First-principles data

LDA run on Ga3Rh2Ni (P4/mmm, No. 123) finished: volume per atom = 13 Å³/atom